DFT results

stibnite Sb2S3, Li_i; HSE06 (remark: this charge state isn't settled); d_NN(Li–S) at q = -1 2.31 Å